First-principles data

HSE06 run on an adatom of F on free-standing monolayer SnSe (puckered) (remark: not checked against measurements) finished: binding energy of the free neutral atom to the sheet (positive if bound) = 3.04 eV
HSE06 run on 4H-carborundum, defect pair of silicon-site arsenic and silicon-site beryllium, lowest formation energy configuration for each q (remark: not checked against measurements) finished: formation energy relative to the unstrained crystal at -1.5% hydrostatic volume strain, defect charge 0 = 28 meV, formation energy relative to the unstrained crystal at +1.5% hydrostatic volume strain, defect charge 0 = -34 meV, change in defect formation energy at -2% biaxial strain in the (001) plane for charge state 0 = 5 meV, change in defect formation energy at +2% biaxial strain in the (001) plane for charge state 0 = -96 meV, change in defect formation energy at -1% strain under uniaxial stress along [100] for charge state 0, most favorable orientation = -8 meV, change in defect formation energy at +1% strain under uniaxial stress along [100] for charge state 0, most favorable orientation = -27 meV